Computed values

[DD-r2SCANH with spin-orbit coupling] orthorhombic perovskite CaZrS3: energy by which the lowest direct gap exceeds the band gap with the DD-r2SCANH functional = 0.00 eV
[DD-r2SCANH with spin-orbit coupling] X2-Lu2SiO5: energy by which the lowest direct gap exceeds the band gap with the DD-r2SCANH functional = 0.00 eV